Calculated properties

Task: estimate the hybrid DFT (HSE06) result for ScRuGe [P-62m, hexagonal] (after r2SCAN structural relaxation).
Answer: ballistic conductance per area (across the (0001) plane) 0.416 ×10¹⁵ S/m², ballistic conductance per area (across the (10-10) plane) 0.0430 ×10¹⁵ S/m², ballistic conductance per area (across the (11-20) plane) 0.0438 ×10¹⁵ S/m² and ballistic conductance per area (across the (10-11) plane) 0.361 ×10¹⁵ S/m²

Task: estimate the TASK result for B19 MoIr [Pmma, orthorhombic] (remark: not checked against measurements).
Answer: ballistic conductance per area (across the (001) plane) 0.906 ×10¹⁵ S/m², ballistic conductance per area (across the (100) plane) 1.10 ×10¹⁵ S/m², ballistic conductance per area (across the (010) plane) 1.15 ×10¹⁵ S/m², ballistic conductance per area (across the (110) plane) 1.19 ×10¹⁵ S/m², ballistic conductance per area (across the (101) plane) 1.06 ×10¹⁵ S/m² and ballistic conductance per area (across the (011) plane) 1.12 ×10¹⁵ S/m²

Task: estimate the DFT (PBEsol) result for Ni2TiSn [Fm-3m] (r2SCAN structure) (remark: the lattice has imaginary phonons at 295 K in one or more functionals).
Answer: ballistic conductance per area (across the (001) plane) 0.560 ×10¹⁵ S/m², ballistic conductance per area (across the (110) plane) 0.575 ×10¹⁵ S/m² and ballistic conductance per area (across the (111) plane) 0.600 ×10¹⁵ S/m²

Q: What does RPBE give for ZrIr [Cmcm] (remark: not checked against measurements)?
A: The ballistic conductance per area (across the (111) plane) is 0.542 ×10¹⁵ S/m² and the ballistic conductance per area (mean over all planes) is 0.432 ×10¹⁵ S/m².

Q: What does DFT (PBEsol) give for Zr2Si [I4/mcm, tetragonal] (remark: not checked against measurements)?
A: The ballistic conductance per area (across the (001) plane) is 0.531 ×10¹⁵ S/m², the ballistic conductance per area (across the (100) plane) is 0.330 ×10¹⁵ S/m², the ballistic conductance per area (across the (110) plane) is 0.324 ×10¹⁵ S/m², the ballistic conductance per area (across the (101) plane) is 0.481 ×10¹⁵ S/m², the ballistic conductance per area (across the (111) plane) is 0.447 ×10¹⁵ S/m² and the ballistic conductance per area (mean over all planes) is 0.416 ×10¹⁵ S/m².

Q: What does DFT (PBEsol) give for Ca3Ir4Si4 [I-43m] (r2SCAN structure)?
A: The ballistic conductance per area (across the (001) plane) is 0.216 ×10¹⁵ S/m², the ballistic conductance per area (across the (110) plane) is 0.221 ×10¹⁵ S/m² and the ballistic conductance per area (across the (111) plane) is 0.228 ×10¹⁵ S/m².

Q: What does r2SCAN + SOC give for YPt2Sn [P63/mmc, hexagonal] (after r2SCAN structural relaxation)?
A: The ballistic conductance per area (across the (0001) plane) is 0.301 ×10¹⁵ S/m², the ballistic conductance per area (across the (10-10) plane) is 0.539 ×10¹⁵ S/m², the ballistic conductance per area (across the (11-20) plane) is 0.538 ×10¹⁵ S/m² and the ballistic conductance per area (across the (10-11) plane) is 0.513 ×10¹⁵ S/m².

Task: estimate the DFT (r2SCAN) result for TaNiP [Pnma, orthorhombic] (crystal structure from r2SCAN, cell edges b, a, c in order of increasing length).
Answer: ballistic conductance per area (across the (001) plane) 0.179 ×10¹⁵ S/m², ballistic conductance per area (across the (100) plane) 0.169 ×10¹⁵ S/m², ballistic conductance per area (across the (010) plane) 0.172 ×10¹⁵ S/m², ballistic conductance per area (across the (110) plane) 0.175 ×10¹⁵ S/m², ballistic conductance per area (across the (101) plane) 0.180 ×10¹⁵ S/m² and ballistic conductance per area (across the (011) plane) 0.174 ×10¹⁵ S/m²